First-principles data

Compound	Symmetry	Functional	Mean separation ⟨d⟩ between gold and its 3 closest neighbors [angstrom]	Mean separation ⟨d⟩ between silver and its 3 closest neighbors [angstrom]
AgAuCa2P2	C2/m	r²SCAN	2.473	2.482